According to r²SCAN, a neutral Rb monovacancy (VRb) in CsCl-type RbH (32-atom cell, Rb-rich) has a formation energy of 2.32 eV.
At the r²SCAN level, a neutral Ti-on-Pd antisite in TiPdTe4 (P-3m1) (24-atom cell, from the pure elements) (remark: doubtful: it includes the strain energy of another functional's geometry) shows a formation energy of -0.97 eV.
According to r2SCAN-L, the neutral B interstitial (B_i) in Zr2PdAu3 (P4mm, tetragonal) (24-atom cell, from the pure elements) (remark: doubtful: it includes the strain energy of another functional's geometry) has a formation energy of 0.86 eV.
At the DFT-LDA level, a neutral W self-interstitial (W_i) in Ta3WC3 (R3m, rhombohedral) (28-atom cell, from the pure elements) (remark: doubtful: it includes the strain energy of another functional's geometry) shows a formation energy of 7.93 eV.
At the HSE06+D3(BJ) level, a neutral Te monovacancy (VTe) (site 3 of 8) in HfZr2PtTe8 (P3m1, trigonal) (36-atom cell, from the pure elements) (remark: doubtful: it includes the strain energy of another functional's geometry) shows a formation energy of 3.44 eV.
At the HSE level, a neutral Ni-on-Zr antisite (site 3 of 3) in Zr5Ni2 (P-1) (28-atom cell, Zr-rich) (remark: doubtful: it includes the strain energy of another functional's geometry) shows a formation energy of 1.34 eV.
According to optB88-vdW, a neutral S-on-Te antisite (STe) (site 1 of 4) in Pb5SnS2Te4 (Pm, monoclinic) (24-atom cell, from the pure elements) (remark: doubtful: it includes the strain energy of another functional's geometry) has a formation energy of -0.44 eV.
At the r2SCAN+D3(BJ)-ATM level, a neutral Se self-interstitial (Se_i) in alpha-BiSeO3Cl (24-atom cell, from the pure elements) shows a formation energy of 2.01 eV.
According to HSE06+D3(BJ), a neutral vanadium-on-W antisite (next to 4 S and 2 Se) in W3VS7Se (Pm, monoclinic) (24-atom cell, from the pure elements) (remark: doubtful: it includes the strain energy of another functional's geometry) has a formation energy of 0.08 eV.
According to TM, a neutral Na monovacancy (VNa) in NaAgF4 (I4/mcm, tetragonal) (24-atom cell, from the pure elements) (remark: doubtful: it includes the strain energy of another functional's geometry) has a formation energy of 6.86 eV.
At the GGA-PBEsol level, a neutral In monovacancy (VIn) (site 1 of 3) in In5AlAs6 (P-1, triclinic) (36-atom cell, from the pure elements) shows a formation energy of 0.88 eV.
According to HSE, a neutral Ni vacancy (4-fold site) in SrNi2Sb2 (P4/nmm) (30-atom cell, from the pure elements) (remark: doubtful: it includes the strain energy of another functional's geometry) has a formation energy of 0.54 eV.
At the GGA-PBEsol level, a neutral Ba vacancy in BaNi2Ga2 (Cmcm) (30-atom cell, from the pure elements) shows a formation energy of 3.06 eV.
According to r²SCAN, the neutral He interstitial (He_i) in CaPdAs2 (P2_1/m, monoclinic) (32-atom cell, from the pure elements) has a formation energy of 1.17 eV.
At the DFT-LDA level, a neutral Li monovacancy (VLi) (site 2 of 3) in Li7NbO6 (R3, rhombohedral) (28-atom cell, from the pure elements) (remark: doubtful: it includes the strain energy of another functional's geometry) shows a formation energy of 4.24 eV.
At the GGA-PBEsol level, a neutral P monovacancy (VP) (site 4 of 5) in In5GaP5As (Pmm2, orthorhombic) (24-atom cell, from the pure elements) (remark: doubtful) shows a formation energy of 2.53 eV.
At the HSE level, a neutral Au-on-La antisite (AuLa) in LaAuS2 (Pmma, orthorhombic) (32-atom cell, from the pure elements) (remark: doubtful: it includes the strain energy of another functional's geometry) shows a formation energy of 8.26 eV.
According to r²SCAN, a neutral Mg-on-Si antisite (MgSi) in Mg2Pt3Si (R-3m, rhombohedral) (24-atom cell, from the pure elements) has a formation energy of 0.55 eV.
According to optB88-vdW, a neutral Si-on-Mg antisite (SiMg) in Mg2LaSi2 (P4/mmm, tetragonal) (40-atom cell, from the pure elements) (remark: doubtful: it includes the strain energy of another functional's geometry) has a formation energy of 1.27 eV.
At the GGA-PBEsol level, a neutral Rb monovacancy (VRb) in Rb2OsF6 (P-3m1, trigonal) (27-atom cell, from the pure elements) shows a formation energy of 2.94 eV.
At the r²SCAN level, a neutral Cs-on-Rb antisite (CsRb) (site 2 of 2) in CsRb2YI6 (R3, rhombohedral) (30-atom cell, from the pure elements) shows a formation energy of -0.17 eV.
At the HSE level, a neutral Ge-on-Ga antisite (GeGa) in PtGaGe (F-43m, cubic) (24-atom cell, from the pure elements) (remark: doubtful: it includes the strain energy of another functional's geometry) shows a formation energy of 0.38 eV.
At the r2SCAN+SOC level, a neutral Mg-on-Ir antisite in MgTiIrRh (F-43m) (32-atom cell, from the pure elements) (remark: doubtful: it includes the strain energy of another functional's geometry) shows a formation energy of 2.44 eV.
According to r²SCAN, a neutral La-on-Ag antisite in LaAgIn5 (P4/mmm) (28-atom cell, from the pure elements) has a formation energy of 1.71 eV.
At the HSE level, the neutral O interstitial (O_i) in Cs2InCrBr6 (Fm-3m, cubic) (30-atom cell, from the pure elements) (remark: not the ground state) shows a formation energy of -1.16 eV.
According to r²SCAN, a neutral F monovacancy (VF) (site 1 of 3) in CsSnF3 (Pnma, orthorhombic) (40-atom cell, from the pure elements) has a formation energy of 5.26 eV.
At the r²SCAN level, a neutral Rh vacancy in RhNiCu2Al4 (Amm2) (32-atom cell, from the pure elements) shows a formation energy of 2.13 eV.
At the MACE-MPA-0 (machine-learned potential) level, a neutral O monovacancy (VO) (2-fold site) in PbTi2O5 (Pmmn, orthorhombic) (32-atom cell, from the pure elements) shows a formation energy of 5.14 eV.
At the N12 level, a neutral Fe monovacancy (VFe) (10-fold site) in Fe3GeTe2 (P6_3/mmc, hexagonal) (36-atom cell, from the pure elements) (remark: doubtful: it includes the strain energy of another functional's geometry) shows a formation energy of 0.88 eV.
At the SevenNet-0 (machine-learned potential) level, a neutral As monovacancy (VAs) (4-fold site) in Ba2Ag4SbAs3 (P-4m2, tetragonal) (30-atom cell, from the pure elements) shows a formation energy of 0.09 eV.
At the r²SCAN level, a neutral Pd-on-Sr antisite (16-fold site) in Sr3Pd8Au (C2/m) (36-atom cell, from the pure elements) shows a formation energy of 2.57 eV.
At the r2SCAN+rVV10 level, a neutral Ti monovacancy (v_Ti) in Ti2V11 (R-3m, rhombohedral) (52-atom cell, V-rich) shows a formation energy of 4.15 eV.